{"formula": "Ga4AlN2As3", "sg": "R3m", "case": "at 5 GPa", "xc": "LDA", "density of states within about 0.2 eV of the Fermi level [states/eV per atom]": 0.065}
{"formula": "Mn2CrB6", "sg": "P6/mmm", "xc": "PBEsol", "density of states within about 0.2 eV of the Fermi level [states/eV per atom]": 0.454, "spin polarisation near the Fermi level [%]": 25.83, "largest spin moment on one atom [μB]": 1.751, "magnetocrystalline anisotropy (positive for an easy axis) [meV/atom]": -0.065, "magnetocrystalline anisotropy per volume (positive for an easy axis) [MJ/m³]": -1.413, "orbital moment of the most magnetic element [μB]": 0.001}
{"formula": "LaPtGa₂", "sg": "Cmmm, #65", "case": "-4.5% biaxial strain in the (010) plane", "xc": "HSEsol", "density of states within about 0.2 eV of the Fermi level [states/eV per atom]": 0.373}
{"formula": "ZrTiPd₂Si₄", "sg": "Pm, #6", "case": "+0.75% biaxial strain in the (001) plane", "xc": "PBEsol", "density of states within about 0.2 eV of the Fermi level [states/eV per atom]": 0.408, "energy relative to the unstrained cell [meV/atom]": 0.917, "mean in-plane stress, positive in tension [GPa]": 1.331}
{"formula": "CoCN2", "sg": "P63/mmc", "xc": "MS2", "density of states within about 0.2 eV of the Fermi level [states/eV per atom]": 0.332}
{"formula": "Fe₅CoPd₄", "sg": "Cmmm, #65", "xc": "r2SCAN", "density of states within about 0.2 eV of the Fermi level [states/eV per atom]": 0.644, "spin polarisation near the Fermi level [%]": -63.67, "largest spin moment on one atom [μB]": 3.168}
{"formula": "Ba2PtNi3", "sg": "R-3m", "xc": "PBEsol", "density of states within about 0.2 eV of the Fermi level [states/eV per atom]": 0.498}
{"formula": "Co₃Al₂", "sg": "R-3m, #166", "case": "+1.6% uniaxial strain along [0001], other dimensions held", "xc": "PBEsol", "density of states within about 0.2 eV of the Fermi level [states/eV per atom]": 1.113, "spin polarisation near the Fermi level [%]": -68.72, "largest spin moment on one atom [μB]": 0.921, "energy relative to the unstrained cell [meV/atom]": 2.614, "uniaxial stress, positive in tension [GPa]": 4.375}
{"formula": "gupeiite (Fe₃Si)", "case": "-2.4% uniaxial strain along [001]", "xc": "r2SCAN", "density of states within about 0.2 eV of the Fermi level [states/eV per atom]": 0.652, "mean Fermi velocity [10⁵ m/s]": 4.451, "spin polarisation near the Fermi level [%]": -45.28, "largest spin moment on one atom [μB]": 2.705, "expt.": "unstrained Fe3Si (Cu2MnAl type, Fm-3m): ordered moment = 2.15 μB (for Fe, Fe II site)"}
{"formula": "Sc₅PSe₄", "sg": "I4/m, #87", "case": "+1.6% uniaxial strain along [100]", "xc": "r²SCAN-L", "density of states within about 0.2 eV of the Fermi level [states/eV per atom]": 0.505}
{"formula": "TiWNiSi₃", "sg": "Amm2, #38", "xc": "LDA", "density of states within about 0.2 eV of the Fermi level [states/eV per atom]": 0.517}
{"formula": "Pt₅Ag₃", "sg": "Amm2, #38", "case": "-0.5% biaxial strain in the (001) plane", "xc": "HSE06", "density of states within about 0.2 eV of the Fermi level [states/eV per atom]": 0.569}
{"formula": "HfZrTaSe6", "sg": "Cm", "xc": "HSE06+D3(BJ)", "density of states within about 0.2 eV of the Fermi level [states/eV per atom]": 0.234}
{"formula": "PtSi", "sg": "P6₃/mmc, #194", "case": "on the lattice of PtGe", "xc": "LDA", "density of states within about 0.2 eV of the Fermi level [states/eV per atom]": 0.377, "mean Fermi velocity [10⁵ m/s]": 8.495}
{"formula": "ZrRuIr₂", "sg": "P4/mmm, #123", "xc": "optB88-vdW", "density of states within about 0.2 eV of the Fermi level [states/eV per atom]": 1.082, "mean Fermi velocity [10⁵ m/s]": 4.212, "shear modulus (Hill average) [GPa]": 122.2, "Young's modulus (Hill average) [GPa]": 317.5, "elastic constant C11 [GPa]": 355.1, "elastic constant C12 [GPa]": 219.7}
{"formula": "Hf₅C₄N", "sg": "R-3m, #166", "xc": "r2SCAN", "density of states within about 0.2 eV of the Fermi level [states/eV per atom]": 0.137}